First-principles data

* NaSbSe2 [Cc]: DD-r2SCANH with spin-orbit coupling excess of the least direct gap over the band gap by DD-r2SCANH 0.08 eV
* CuHgPS₄ [Pna2₁, orthorhombic]: DD-r2SCANH with spin-orbit coupling excess of the least direct gap over the band gap by DD-r2SCANH 0.00 eV
* KNO [P-1, triclinic]: DD-r2SCANH excess of the least direct gap over the band gap by DD-r2SCANH 0.00 eV
* double perovskite Sr₂InTaO₆: DD-r2SCANH with spin-orbit coupling excess of the least direct gap over the band gap by DD-r2SCANH 0.14 eV
* Na₃YP₆O₁₈ [P312, trigonal]: DD-r2SCANH with spin-orbit coupling excess of the least direct gap over the band gap by DD-r2SCANH 0.19 eV
* RaBaHf₂O₆ [P6₃/mmc, hexagonal]: DD-r2SCANH with spin-orbit coupling excess of the least direct gap over the band gap by DD-r2SCANH 0.00 eV
* Rh2O3 [R-3m]: DD-r2SCANH with spin-orbit coupling excess of the least direct gap over the band gap by DD-r2SCANH 0.64 eV
* BeThO₃ [Pm-3m, cubic]: DD-r2SCANH with spin-orbit coupling excess of the least direct gap over the band gap by DD-r2SCANH 0.00 eV
* Rb₂PbF₆ (rubidium hexafluoroplumbate) [P-3m1, trigonal]: DD-r2SCANH with spin-orbit coupling excess of the least direct gap over the band gap by DD-r2SCANH 0.00 eV
* K₂TeO₃ (potassium tellurite) [P-3, trigonal]: DD-r2SCANH with spin-orbit coupling excess of the least direct gap over the band gap by DD-r2SCANH 0.23 eV
* Ta₃O₇F [Cmmm, orthorhombic]: DD-r2SCANH with spin-orbit coupling excess of the least direct gap over the band gap by DD-r2SCANH 0.43 eV
* Li₂ZnSiO₄ (lithium zinc silicate) [C222₁, orthorhombic]: DD-r2SCANH with spin-orbit coupling excess of the least direct gap over the band gap by DD-r2SCANH 0.00 eV